HfZr3N4 [Pmmm]
functional: GGA-PBEsol
θ_D^el: 627.3 K

KAg2VO4 [I-42m]
functional: r²SCAN
calculated direct gap E_g,dir: 1.546 eV

ordered MgS₀.₂₅Se₀.₇₅ [Pm3̄m], [110] axis strained uniaxially by -1.6%
functional: r²SCAN
average volume per atom: 19.5 A^3/atom

Hg4SnPb3S4 [P3m1]
functional: GGA-PBEsol
average volume per atom: 26.1 A^3/atom

Au₂CdSiTe₄ [I4̄2m]
functional: HSE
average volume per atom: 30.7 A^3/atom

Cs₂SrMg₂S₄ [C2/m], +1.6% biaxial strain parallel to (001)
functional: HSE
first-shell S bond distance (max.): 2.523 Å
relative change in the (001) interplanar spacing: -0.841 %

Sc6Sb2PS3 [C2/m]
functional: r²SCAN
enthalpy of formation: -1.69 eV atom⁻¹

AuCNS [Pnnm]
functional: GGA-PBEsol
remark: doubtful
direction-averaged hole mass m_h (harmonic mean): 0.709 m_e

arsenopyrite-type iridium pernitride, [100] axis strained uniaxially by -1.5%
functional: r²SCAN
lowest Γ-point phonon frequency excluding acoustic modes (imaginary reported as negative): 178.3 cm-1

Mn2CoIn [F-43m], -0.5% biaxial strain in the (111) plane
functional: CHGNet 0.3.0 (machine-learned potential)
remark: not the ground state
energy difference ΔE with respect to the unstrained lattice: 0.380 meV atom⁻¹
⟨σ_∥⟩ (tension positive): -0.860 GPa

ordered In₀.₆Ga₀.₄As [Imm2]
functional: PET-MAD-S 1.6 (machine-learned potential)
enthalpy of formation: -0.39 eV atom⁻¹

ordered Mg₀.₂Zn₀.₈S₀.₂Se₀.₈ [R3m]
functional: PET-OMat-S (machine-learned potential)
elastic modulus C44: 20.89 GPa
Poisson's ratio (Hill): 0.302
polycrystalline longitudinal sound velocity: 4.438 km/s
isotropic aggregate V_S: 2.364 km/s
θ_D^el: 274.3 K

In3GaAl2Sb6 [P3m1]
functional: PET-MAD-S 1.6+D3(BJ) (machine-learned potential)
enthalpy of formation: -0.19 eV atom⁻¹

AgHg₂GaTe₄ [I4̄2m]
functional: r²SCAN
remark: without LO-TO splitting
highest-frequency Γ mode without LO–TO splitting: 192 cm-1

TaF₄ (tantalum tetrafluoride) [I4/mmm], (001) biaxial strain, ε_∥ = -3%, ε_⊥ = 0
functional: HSE06+D3(BJ)
density of states N(E) averaged over approximately E_F ± 0.2 eV: 0.216 states/eV per atom
energy difference ΔE with respect to the unstrained lattice: 30.76 meV atom⁻¹
⟨σ_∥⟩ (tension positive): -13.37 GPa

ordered ZrTe₀.₅Se₀.₅ [Imma]
functional: rVV10
density of states N(E) averaged over approximately E_F ± 0.4 eV: 0.655 states/eV per atom
highest Γ-point phonon frequency of the simulation cell: 207.8 cm-1
mixing enthalpy with respect to P4/nmm ZrTe and P4/nmm ZrSe: 18.30 meV atom⁻¹